compound; symmetry; method; result
hexagonal HfV₆Sn₆; P6/mmm; r2SCAN meta-GGA; "magnetisation 0.038 T; spin polarisation at Fermi level 10 %"
monoclinic Tl₂Co₃F₈; C2/m; r2SCAN+U+rVV10; magnetisation 0.50 T